AgCuF4Li [#82] | r2SCAN | largest local moment 0.72 μB | saturation magnetization 0.00 T | lowest energy among non-FM spin configurations, referenced to FM -5 meV per magnetic atom
AgSTe [#9] | r2SCAN | formation energy from the elements -0.01 eV atom⁻¹
Cl2H2N2O6 [#14] | r2SCAN+D4 | atomic volume 14.2 A^3/atom
CoFeF6 [P4/mmm] | r2SCAN linear response | magnon bandwidth from linear-response theory 112 meV | Weiss temperature from linear-response exchange parameters -663 K | spin-wave velocity (linear response) 32.9 km s⁻¹
AcFNiO2 [#140] | r2SCAN+U | formation energy from the elements -2.84 eV atom⁻¹
K2Pd3F12 [P-1] | r2SCAN | atomic volume 14.3 A^3/atom
Mg3Mn4O8 [R-3m], double counting: following, kelvin: 600 | PBEsol+DMFT at 600 K, paramagnetic | DMFT spectral gap in the paramagnetic state 3.0 eV | largest dynamically screened local magnetic moment along a single axis in the paramagnetic phase (DMFT) 4.8 μB | largest instantaneous local magnetic moment along one axis from DMFT 4.84 μB
BaFIrSb [#129] | r2SCAN | rigidity modulus 37 GPa | Young modulus 95 GPa
BLu3Sn [#221] | r2SCAN | formation energy from the elements -0.59 eV atom⁻¹
Tl2Ba3O5Br [P4/mmm] | r2SCAN+rVV10 | formation energy from the elements -1.97 eV atom⁻¹
H5Ni10Rh3 [#12] | r2SCAN | mass per unit volume 9.29 g/cm3 | energy above the convex hull of competing phases 64 meV/atom | E_coh 4.09 eV atom⁻¹ | DOS(EF) 0.98 per eV per atom
C4CuK3 [#55] | HSE06 | computed smallest direct gap 3.63 eV